At the vdW-DF-cx level, cobalt substituting for palladium (site 1 of 3) in Pd2Au3Cu [C2/m] (1 in 12) (remark: doubtful) shows a net spin moment of the cell of 2.459 μB and a largest spin moment on one atom of 1.992 μB.
At the DFT (r2SCAN) level, Ge substituting for Si (13-fold site) in Zr5Si4 [P63/mcm] (1 in 16) shows a density of states within about 0.4 eV of the Fermi level of 0.480 states/eV per atom.
At the DFT (PBEsol) level, a Ti8N3O2(110) slab [C2/m] (10.1 Å film) shows a density of states within about 0.2 eV of the Fermi level of 0.787 states/eV per atom.
According to DFT (PBEsol), CuAlSeTe [Cc] has a transverse speed of sound in a polycrystal of 2.308 km/s and an elastic Debye temperature of 266.9 K.
At the DFT (r2SCAN) level, a TiMnSb(100) slab [P4/nmm] (4.1 Å film) shows a density of states within about 0.2 eV of the Fermi level of 1.036 states/eV per atom.
According to DFT (r2SCAN), an InSbTe2(11-20) slab [R3m] (8.6 Å film) has a surface energy of 0.20 J/m².
At the hybrid DFT (HSE06) level, an AgAl3(110) slab [P4/nmm] (8.1 Å film) shows a work function of 4.50 eV.
According to hybrid DFT (HSE06), gallium substituting for lead in PbRu2TiO6 [R3] (1 in 4) has a density of states within about 0.4 eV of the Fermi level of 0.032 states/eV per atom, a spin polarisation near the Fermi level of -40.43 %, a net spin moment of the cell of 7 μB and a largest spin moment on one atom of 0.730 μB.